Calculated properties

Crystal & Method & Remark & E$_{TS}$ − E$_{IS}$, with the adsorbed reactant as initial state [eV] & E$_{a}$,app (from the gas-phase reactant) [eV] \\
\hline
the reaction Ni(CH2CHCH2)2* → Ni(CH2CHCH2)(CH2CHCH)* + H* on Al-terminated Ni2Al3(10-11) & r²SCAN+rVV10//rev-vdW-DF2 & the same calculation in rev-vdW-DF2 missed its lab check & 0.82 & -2.63 \\